Calculated properties

[DFT-r2SCAN] CsCaCo4As4 [P4/mmm]: G-modulus = 33 GPa, Young's modulus (Y) = 82 GPa
[DFT-r2SCAN] KCr3As3 [P21/m], no spin: formation energy = -0.17 eV per atom
[DFT-HSE06] C4H2S4 [P1]: calculated E_g^dir = 1.49 eV
[r2SCAN+U] CaMn2O8 [P-3m1]: calculated energy band gap = 1.92 eV
[r2SCAN+U] Li4Co3O8 [P4132]: largest atomic magnetic moment = 0.97 μ_B, saturation magnetisation μ_0M_s = 0.00 T, E(lowest non-FM order) − E(FM) = -11.3 meV per magnetic atom
[QSGW] RhAsS [P213]: minimum direct band gap (QSGW) = 2.15 eV
[r2SCAN+D4] ZrI3 [P-62c]: formation energy = -1.08 eV per atom [experiment: ZrI3 (phase not stated): formation enthalpy -397.48 kJ/mol (298 K)]
[r2SCAN linear response, mean field] Rb2MnCl5 [P4/mmm]: T_N^MFA (linear response) = 227 K
[r2SCAN+U] VO2 [Fd-3m]: mass density = 2.03 g/cc, formation energy with respect to competing phases = 125 meV atom⁻¹, DOS at E_F = 0.20 per eV per atom [experiment: VO2 (P21/c): density 4.65 g/cm³ (specific gravity)]
[DFT-PBE] V6Pd [R-3]: magnetic moment per atom = 0.00 μ_B/atom
[DFT-PBE] KBF4 [I-42m]: magnetic moment per atom = 0.00 μ_B/atom
[DFT-r2SCAN] CsZnVF6 [Imma]: formation energy = -3.07 eV per atom
[r2SCAN+rVV10] CaPdF4 [I4/mcm]: mass density = 4.66 g/cc, formation energy with respect to competing phases = 12 meV atom⁻¹, cohesive energy per atom = 4.55 eV per atom [experiment: density 4.59 g/cm³ (KBrF4 type, pycnometry)]
[DFT-r2SCAN] BaFeO3 [R3m]: mass density = 6.16 g/cc, formation energy with respect to competing phases = -64 meV atom⁻¹, cohesive energy per atom = 5.31 eV per atom [experiment: BaFeO3 (perovskite type): density 6.303 g/cm³ (X-ray cell volume)]
[DFT-PBE] Rb2AgVTe4 [Fddd]: calculated E_g^dir = 0.58 eV
[DFT-r2SCAN] Y2ScAlO6 [P21/c]: formation energy = -3.73 eV per atom